Computed values

SCAN run on TaNb₃Ru₄ (Imm2, #44) (remark: doubtful: it includes the strain energy of another functional's geometry) finished: mixing energy relative to TaRu and NbRu in the Cmmm structure = 0.312 meV per atom